Au₂CuBr₆ (#14)
functional: r2SCAN+rVV10
main component Vzz of the EFG tensor at Au: 7.30 ×10²¹ V/m²
(Vxx − Vyy)/Vzz at the Au site: 0.20

Ir₂RhZr₄ (#166)
functional: r2SCAN
main component Vzz of the EFG tensor at Ir: 2.72 ×10²¹ V/m²
(Vxx − Vyy)/Vzz at the Ir site: 0.00
Ir quadrupolar coupling constant CQ (absolute value): 53.6 MHz
highest Ir NQR frequency: 26.8 MHz

L10 NiPt (P4/mmm)
functional: r2SCAN
main component Vzz of the EFG tensor at Pt: 5.67 ×10²¹ V/m²
(Vxx − Vyy)/Vzz at the Pt site: 0.00

TiPtCu (I4mm)
functional: r2SCAN
main component Vzz of the EFG tensor at Pt: -17.5 ×10²¹ V/m²
(Vxx − Vyy)/Vzz at the Pt site: 0.00